DFT results

1. K4BaSi3O9 [Ama2]: DFT (r2SCAN) conduction-band effective mass 0.49 mₑ
2. Ag2V2O7 [C2/c]: DFT (r2SCAN) conduction-band effective mass 1.60 mₑ